CCSD(T)//ωB97X-D3(BJ) run on SnF3⁻ + Br dissociation channel of electron attachment to an isolated SnF3Br molecule (remark: not checked against measurements) finished: thermochemical reaction threshold ΔE(0 K) = -1.07 eV
r2SCAN-D4//ωB97X-D3(BJ) run on dissociative (e,2e) reaction of gas-phase RhHCl2 leading to atomic Cl and rearranged RhHCl⁺ (remark: not checked against measurements; a ground state's spin is unsure) finished: thermochemical reaction threshold ΔE(0 K) = 11.70 eV